DFT results

crystal; system; method; remark; highest optical phonon frequency at Γ [cm⁻¹]
TiSe2; 2D sheet; DFT-PBEsol; without LO-TO splitting; 310